DFT results

LiGaTc2O6 (space group No. 146)
functional: r2SCAN+rVV10
ρ: 5.98 g/cm³
formation energy with respect to competing phases: 65 meV/atom
cohesive energy (E_coh): 5.37 eV atom⁻¹